Computed values

[RPBE] interstitially C-doped asymmetric Σ75 52.2° (3 -4 0)/(2 -11 10) GB of CsCl-type NiAl, MLFF-screened site, rank 3 out of 108 counting from the most stable, areal solute concentration 0.81 atoms/nm² (remark: not checked against measurements; may depend on the cell's size): segregation energy relative to the most stable site in bulk NiAl (negative if bound) = -1.59 eV